DFT results

We ran DFT-r2SCAN on a (102) slab of ZnGa₂GeN₄ in I4̄2m and found that its ionization energy is 5.6 eV.